formula	symmetry	case	functional	result
ScRh16Pt7	Cm	-	r2SCAN meta-GGA	theoretical density 14.75 g/cm3; formation energy with respect to competing phases 70 meV per atom; E_coh per atom 5.58 eV atom⁻¹; D(EF) 1.36 per eV per atom
X1-Lu₂O₅Si	-	(100) slab	r2SCAN+rVV10	semi-local DFT electron affinity (EA) 1.25 eV; ionisation energy I at the semilocal level 6.48 eV
O₁₁Sb₂Zr₄	C2/c, no. 15	-	r2SCAN meta-GGA	elastic shear modulus 43 GPa; Young's modulus 113 GPa
In₃GaTe₄ (indium gallium telluride)	I4̄2m, no. 121	(310) slab	RPBE	γ_surf 0.00 J m⁻²